{"formula": "Rh cluster of 2 atoms on β-Si3N4(10-10) carrying 4.5 NH2/nm² and 4.5 NH/nm²", "case": "lowest form found, unreacted with the surface", "xc": "HSE06+D3(BJ)//r2SCAN+rVV10", "remark": "the same calculation in r2SCAN+rVV10 missed its lab check; may include a change of the surface itself; an atom lies within the surface", "cohesive energy per atom of the adsorbed cluster, including its bonding to the surface, vs. free atoms (positive = bound) [eV]": 2.13}
{"formula": "amorphous InGaZnO4", "case": "O atom (neighbours In at 2.12 Å (which has 4 O), Ga at 2.12 Å (6 O), In at 2.13 Å (6 O), In at 2.42 Å (6 O); 2.21 Å from the defect) at an O vacancy (charge +2; the missing O was bonded to 3 In and 1 Ga; nearest metals In at 2.1 Å, Ga at 2.3 Å, In at 2.5 Å, In at 3.0 Å and Ga at 3.3 Å)", "xc": "LAK ΔSCF on r2SCAN geometries", "remark": "not checked against measurements; a learned potential made the glass; includes a lasting rearrangement of the glass; without the cell's charged background, about 0.2 eV higher per unit of positive charge", "O 1s core-level binding energy shift relative to the O average in the defect-free film [eV]": 0.07}
{"formula": "SiN_ads → N_ads + Si_ads on the (111) surface of rhodium", "xc": "harmonic transition-state theory on optB88-vdW//rev-vdW-DF2", "remark": "the same calculation in rev-vdW-DF2 missed its lab check on barriers", "lg(k_fwd/s⁻¹) at 200 °C": 9.3, "lg(k_fwd/s⁻¹) at 300 °C": 9.9, "lg(k_fwd/s⁻¹) at 400 °C": 10.2, "log₁₀(k_−1/s⁻¹), reverse step, per site with θ = 1 for each reacting adsorbate, T = 300 °C": 6.1}
{"formula": "low-cristobalite SiO2(101) (single-silanol coverage: 4.9 nm⁻²)", "case": "band of the bend of CH bonded to two C (mixed with the motion of the slab's own bonds; the 7th highest in wavenumber of 7 such; one mode per cell) at the reacting site after the step O-H* + SiPh(OMe)3 → O-SiPh(OMe)2* + MeOH, 1.6 nm² cell", "xc": "r2SCAN+rVV10", "remark": "the product may have lower forms; less sure, as it couples to atoms that were held", "participation of the named motion in the band [%]": 61}
{"formula": "C54 TiSi2", "sg": "No. 70", "case": "P–vacancy pair moving on the Si sublattice, path: the lowest for long-range travel along one line", "xc": "RPBE", "remark": "not checked against measurements", "E_m [eV]": 0.82}
{"formula": "a-Al2O3 slab with 7.2 surface OH per nm²", "case": "isopropoxodimethylaluminium adsorbed on a full inhibitor layer of (dimethylamino)trimethylsilane (bound by SiMe3(NMe2) + H* → SiC3H9* + C2H7N; 2.7 per nm²), less one molecule per cell,, 1.11 nm² cell", "xc": "r2SCAN+rVV10", "remark": "not checked against measurements; one patch of a glass that a learned potential made; the slab has a lower form", "E_ads of the molecule (negative = bound) [eV]": -2.40}
{"formula": "MgO", "case": "O interstitial (O_i), charge +1, spin 1/2, about C2h symmetry, nucleus: O with 1 O at 1.32 Å and 3 Mg at 1.95 to 2.12 Å, part of the defect and with the most spin, mean of 2 alike", "xc": "HSE06", "¹⁷O isotropic hyperfine coupling constant [MHz]": -30.2, "b(¹⁷O) in A∥ = a + 2b [MHz]": -70.7, "Voronoi spin population of the atom [electrons]": 0.377, "l = 0 projected spin population in the atom's PAW sphere [electrons]": 0.006, "PAW-sphere p spin population of the atom [electrons]": 0.328}
{"formula": "SiHMe3 adsorbed on Si(100)-(2×1), with one F on each dimer atom", "case": "coverage 0.85 per nm², intact", "xc": "r2SCAN+rVV10", "remark": "at best metastable, as a reacted form is lower in r2SCAN+rVV10", "Bader charge on the adsorbate (net, positive for electron loss) [e]": 0.06, "vacuum level shift upon adsorption [eV]": -0.46}
{"formula": "reaction Mo(N(CH3)2)4* → Mo(N(CH3)2)3* + N(CH3)2* on Si-terminated hexagonal MoSi2(10-11)", "xc": "rev-vdW-DF2", "remark": "the saddle has no imaginary mode on a rigid slab; further bonds break past the saddle", "Mo–N distance in the transition state, breaking bond [angstrom]": 2.98, "q_ads(TS), net Bader charge [e]": -0.71, "zero-point energy contribution to the forward activation barrier [eV]": -0.03}
{"formula": "breaking of the Si-Ge bond in a cluster model of SiGe, SiH(SiH3)2-GeH3, on reaction with HF2⁻ in the aqueous phase", "case": "3 further explicit waters, etchant at 1 mol/L, associative path", "xc": "r2SCAN-D4/SMD//B3LYP-D4", "remark": "this method missed its lab check; a lower path may exist; ωB97M-V's barriers for Ge and SiGe are far above those from measured etch rates", "free energy of activation ΔG_act (25 °C, max. rise from reactants or any prior minimum) [kJ mol⁻¹]": 104.4, "log10(k_Eyring/s⁻¹) per bond at 25 °C with 1 mol/L etchant": -5.5}
{"formula": "monoclinic HfO2", "sg": "No. 14", "case": "O-O pair (O_i–O_i), charge -1, spin 1/2, about C1 symmetry, nucleus: O with 3 Hf at 2.04 to 2.11 Å, 2.52 Å from the atom with the most spin", "xc": "r2SCAN on HSE06 geometries", "remark": "this charge is never the stable one", "oxygen-17 quadrupole coupling constant (QCC) [MHz]": 0.98, "Voronoi spin population of the atom [electrons]": 0.033}
{"formula": "pristine Cu(111)", "case": "C atom (bonded to 2 O and C) of intact adsorbed tBuCOOH, coverage 1.14 per nm²", "xc": "PBEsol ΔSCF on r2SCAN+rVV10 geometries", "remark": "not checked against measurements", "core-level C 1s binding-energy shift (relative to C bonded to 2 O and C in gaseous tBuCOOH, after adding the adsorbate-free surface's work function) [eV]": -2.12}
{"formula": "MoP", "sg": "P-6m2", "case": "free-standing 0.81 nm diameter [10-10] nanowire, 20 atoms per repeat, as Mo10P10, 300 K, current along the wire", "xc": "r²SCAN", "remark": "not checked against measurements; partly reconstructed from the ideal cut; gapped, so only thermal carriers conduct and the value is very unsure; another spin state competes", "Sharvin conductance [G₀]": 0.422, "G_ballistic/A [×10¹⁵ S/m²]": 0.0635, "area-normalized ballistic conductance relative to bulk": 0.107, "conductivity normalised by its bulk value at the same constant τ": 0.0191}
{"formula": "the gas-phase dissociation RuOCl2⁺ → RuOCl + Cl⁺", "xc": "ωB97M-V//ωB97X-D3(BJ)", "remark": "not checked against measurements; a ground state's spin is unsure", "reaction energy for dissociation at 0 K [eV]": 6.47}
{"formula": "reaction Ru(cyclo[C(C(CH3)2)CHCHC(CH3)CHCH])(chd)* → Ru(chd)* + cyclo[C(C(CH3)2)CHCHC(CH3)CHCH]* on Ru(0001)", "case": "chd: 1,3-cyclohexadiene", "xc": "harmonic transition-state theory on r2SCAN+rVV10//rev-vdW-DF2", "remark": "the same calculation in rev-vdW-DF2 missed its lab check on barriers; a bond is so stretched that an adsorbate may be little more than its pieces; the path may not begin at the reactant's pose; no saddle was found on the path", "lg(k_fwd/s⁻¹) at 200 °C": 13.0, "lg(k_fwd/s⁻¹) at 300 °C": 13.1, "lg(k_fwd/s⁻¹) at 400 °C": 13.1}
{"formula": "borophosphosilicate glass with three B and two P to 14 Si (modelled as Si28B6P4O75)", "case": "one CH4 molecule, at one cell's lowest site, centred 2.97 Å from the nearest atom of the undisturbed glass, closest contact H to O 2.52 Å, at rest", "xc": "r2SCAN+rVV10", "remark": "the glass is a bond-switching model", "guest harm. vib. freq. (7th highest, glass fixed) [1/cm]": 1330, "guest harm. vib. freq. (8th highest, glass fixed) [1/cm]": 1310, "guest harm. vib. freq. (9th highest, glass fixed) [1/cm]": 1310, "guest harm. vib. freq. (10th highest, glass fixed) [1/cm]": 290, "guest harm. vib. freq. (11th highest, glass fixed) [1/cm]": 200, "guest harm. vib. freq. (12th highest, glass fixed) [1/cm]": 160}
{"formula": "gas-phase dissociative electron attachment e⁻ + GaMeBr2 → GaBr2⁻ + CH3", "xc": "PBE0-D3(BJ)//ωB97X-D3(BJ)", "remark": "not checked against measurements", "thermochemical reaction threshold ΔE(0 K) [eV]": -0.03}
{"formula": "intralayer S interstitial in free-standing monolayer 1T-PtS2", "xc": "HSE06", "remark": "depends on the cell's size; the same atoms are lower as another defect; not checked against measurements", "binding energy of the free neutral atom to the sheet (positive if bound) [eV]": -1.15}
{"formula": "amorphous phase of In-Ga-Zn-O with 1:2:1 cation stoichiometry", "case": "Ga atom (neighbours O at 1.82, 1.87 and 1.89 Å; H at 1.58 Å; nearest metal Zn at 2.86 Å; 1.58 Å from the defect) at an O vacancy holding one H (charge 0; as H on metal; the missing O was bonded to 2 Ga and 1 Zn; nearest metals Ga at 1.6 Å, Zn at 2.1 Å, Ga at 2.3 Å, Ga at 3.1 Å and Zn at 3.1 Å)", "xc": "LAK on r2SCAN geometries", "remark": "not checked against measurements; a learned potential made the glass; the isotropic part lacks core polarization; this form is never the stable one in HSE06", "isotropic hyperfine parameter for ⁶⁹Ga [MHz]": 59.5, "⁶⁹Ga principal HFCC (smallest in magnitude) [MHz]": 53.2, "⁶⁹Ga hyperfine principal value (intermediate in magnitude) [MHz]": 53.6, "largest-magnitude principal value of the ⁶⁹Ga hyperfine tensor [MHz]": 71.8}
{"formula": "ion-pair production in the gas phase (e + CF2Br2 → CF2Br⁺ + Br⁻ + e)", "xc": "B2GP-PLYP-D3(BJ)//ωB97X-D3(BJ)", "remark": "not checked against measurements", "thermochemical reaction threshold ΔE(0 K) [eV]": 7.77}
{"formula": "the gas-phase dissociative electron attachment e⁻ + B(O)Me → BO + CH3⁻", "xc": "PBE0-D3(BJ)//ωB97X-D3(BJ)", "remark": "not checked against measurements", "thermochemical reaction threshold ΔE(0 K) [eV]": 4.94}
{"formula": "amorphous Al2O3 on amorphous InGaZn4O7", "case": "Zn atom (bonded to 3 O at 1.86 to 1.95 Å; 3.1 Å from the defect's centre; 1.6 Å into the amorphous InGaZn4O7 from the interface) at an O vacancy with 2 N in place of 2 O beside it (charge +3; spin moment 1 μB; 1.3 Å into the amorphous Al2O3 from the interface) in a stack", "xc": "PBEsol ΔSCF on HSE06 geometries", "remark": "atoms' shifts narrowly missed their lab check; one small model of the interface; the mean of any spin-split line; includes a wider rearrangement of the stack; atoms move off their sites", "Zn 2p binding energy shift relative to the average inside the defect-free amorphous InGaZn4O7 [eV]": 1.18}
{"formula": "amorphous SiO2 on β-Ga2O3(001)", "case": "Si atom (bonded to 4 O at 1.61 to 1.62 Å; 6.4 Å into the amorphous SiO2 from the interface) in a stack", "xc": "r2SCAN ΔSCF on HSE06 geometries", "remark": "atoms' shifts narrowly missed their lab check; one small model of the interface; the frozen core made Si's shifts 12% too large in test molecules", "Si 2p XPS peak shift towards higher binding energy from the average position inside the amorphous SiO2 [eV]": -0.12}
{"formula": "complex of substitutional magnesium on the titanium site and one oxygen vacancy at a (100) 180° domain wall in tetragonal PbTiO3", "case": "with a and b clamped to SrTiO3, charge 0, defect at (0.5, 0.5, 0.5) and (0.5, 0.5, 0) of the non-polar parent's cell, one defect per 65 Å² of wall, wall moving held flat", "xc": "r2SCAN on r2SCAN+rVV10 geometries", "remark": "not checked against measurements", "ΔE‡ for motion of the undefected domain wall, same area of wall [eV]": 0.331}
{"formula": "O-terminated TiN(111) (1 ML of O on the sites of the next N layer, with H on one third of the O atoms)", "case": "C atom (in C6H19N2Si, which has no bond to the surface; bonded to 3 H and N; C-N 1.49 Å; one of 3 alike) of reacted SiMe2(NMe2)2 (turned into C6H19N2Si (with H from the slab, with no bond to the surface)), coverage 1.08 per nm²", "xc": "PBEsol ΔSCF on r2SCAN+rVV10 geometries", "remark": "its lab check passed, but had no case like this; an idealized termination; other products may be lower; the hole is probably overscreened in this small cell; a charge-transfer final state, so the main line may lie higher", "C 1s binding energy (referenced to the Fermi level, calibrated to one measured line) [eV]": 287.38}
{"formula": "4H-SiC", "sg": "P63mc", "case": "B on C's site next to F on C's site, 4H polytype, charge +1, spin 1/2, on the quasi-cubic site of C and the quasi-cubic site of C, about C1 symmetry, nucleus: Si with 4 C at 1.87 to 1.90 Å, 3.12 Å from the atom with the most spin", "xc": "DD-PBE0 on HSE06 geometries", "remark": "this charge is never the stable one", "Voronoi spin population of the atom [electrons]": 0.017}
{"formula": "V2N", "sg": "P-31m", "case": "Ru migration by the interstitial mechanism", "xc": "r²SCAN", "QTAIM (Bader) net atomic charge of Ru at the saddle point [e]": -0.74, "magnetic moment of Ru at the transition state [Bohr magnetons]": 0.0, "V_rel (saddle point) [Å³]": 16.5, "d_min(Ru-V) at the TS [angstrom]": 2.09, "d_min(Ru-N) at the TS [angstrom]": 2.27}
{"formula": "Be", "sg": "P63/mmc", "case": "cleavage on the (10-10) plane, cut between atomic planes 1.31 Å apart", "xc": "r²SCAN", "remark": "not checked against measurements", "Griffith work of fracture after relaxation in a 1×1 in-plane cell (both fracture surfaces together) [J/m^2]": 3.92, "ideal work of separation W_sep to create two unrelaxed surfaces [J/m^2]": 4.10, "maximum traction under rigid separation [GPa]": 34.7, "opening displacement at peak traction [angstrom]": 0.54, "unrelaxed cleavage energy per broken bond [eV]": 0.34}
{"formula": "antipolar Pbca ZrO2 (100) slab in vacuum (6 cation layers)", "case": "indexed on a 10.1 × 5.3 × 5.1 Å cell, with 2 H2O taken up on each face per 27 Å² cell", "xc": "LDA on r2SCAN+rVV10 geometries", "remark": "the same calculation in r2SCAN+rVV10 missed its lab check", "surface energy per unit area (mean of both faces, relative to the crystal and free H2O at 0 K) [J/m^2]": -0.4, "mean H2O uptake energy per molecule, relative to the adsorbate-free film (negative if downhill) [eV]": -1.983}
{"formula": "amorphous phase of In-Ga-Zn-O with 1:1:4 cation stoichiometry", "case": "Zn atom (bonded to 4 O; 2.42 Å from the defect) at interstitial H (charge +1; as a hydroxyl; nearest metals Zn at 2.3 Å, Zn at 2.4 Å, Zn at 2.4 Å, In at 2.5 Å and Zn at 2.6 Å)", "xc": "HSE06 on r2SCAN geometries", "remark": "such values missed their lab check; a learned potential made the glass; includes a lasting rearrangement of the glass", "C_Q(⁶⁷Zn) [MHz]": 11.5}
{"formula": "gas-phase dissociative ionization e⁻ + SbH2(OMe) → SbH(OMe) + H⁺ + 2 e⁻", "xc": "PBE0-D3(BJ)//ωB97X-D3(BJ)", "remark": "not checked against measurements", "thermochemical reaction threshold ΔE(0 K) [eV]": 16.28}
{"formula": "aqueous conversion of [Fe(C3H5NO2S)(H2O)3]⁺ (octahedral, sextet, ligand bound by 1 amine N, 1 carboxyl O and 1 thiol S) to [Fe(C3H6NO2S)(OH)(H2O)2]⁺ (trigonal bipyramidal, sextet, ligand bound by 1 carboxyl O and 1 thiol S, protonated at amine N)", "case": "balanced by liquid water; ligand, in any protonation state: L-cysteinate", "xc": "LC-ωPBE-D3(BJ)/SMD//B3LYP-D4 with no outer waters", "remark": "not checked against measurements; a ligand is largely a radical, so the oxidation state is only formal", "standard Gibbs energy change at 25 °C [kJ mol⁻¹]": 20.9}